Computed values

Task: estimate the HSE06 hybrid DFT result for H_i in an a-SiO2 stack between TaN(001) electrodes with 4.0 O/nm² in excess (depth in electrode 3.2 Å (from interface 1), sheet density 8.0×10¹³ cm⁻²) (remark: one site in one model; not checked against measurements).
Answer: defect formation energy, E_F set by the metal electrode, μ from the total energy of the H2 molecule 1.48 eV

Task: estimate the HSE06 hybrid DFT result for H on O's site in a stack of amorphous ZrO2 between TiN(001) electrodes with 5.2 more O per nm² (1.9 Å from the electrode's outer plane at interface 1, at a site bonded to 1 Ti + 2 Zr, 8.6×10¹³ per cm²) (remark: one site in one model; includes a wider rearrangement of the stack; not checked against measurements).
Answer: E_f(E_F,electrode) relative to molecular H2 and molecular O2 4.38 eV

Q: What does r2SCAN meta-GGA give for oxygen vacancy in TiN(001)/m-HfO2(010)/TiN(001) stack (+7.5 O/nm²) (monoclinic HfO2 region, 9.7 Å away from the last atomic plane of the electrode at interface 2, bonded to 4×Hf, 9.4×10¹³ cm⁻²) (remark: one site in one model; not checked against measurements)?
A: The defect formation energy, E_F set by the metal electrode, μ from the total energy of the O2 molecule is 6.52 eV, the scavenging reaction energy, this site's O to an inner N site of the electrode with the N pushed interface-ward or into the interface, negative if favorable is 5.82 eV, the gettering energy of this site's O at pre-existing N vacancies in the electrode (negative = favorable) is 1.33 eV and the E(O moved to nearer interface) − E(O at this site) is 4.21 eV.